Calculated properties

Compound & Symmetry & Case & Method & Remark & Result \\
\hline
ordered Ge$_{0.25}$Si$_{0.75}$ & P-4m2, No. 115 & Cu replacing Ge, ordered alloy, under the most favorable growth conditions for the defect, Δμ_Cu = -0.1 eV and Δμ_Ge = 0 eV relative to the elemental phases & r²SCAN with HSE06 band edges & the defect may not keep this charge in a larger cell; not checked against measurements & formation energy with Fermi level at valence band top (charge +1) 2.77 eV; formation energy with Fermi level at valence band top (charge -3) 5.27 eV \\
Si2ON2 & Cmc21 & interstitial Ar & HSE06 & this charge state isn't settled & distance from the Ar atom to its nearest neighbour, O (charge 0) 2.53 Å; distance from the Ar atom to its nearest neighbour, O (charge -2) 2.54 Å \\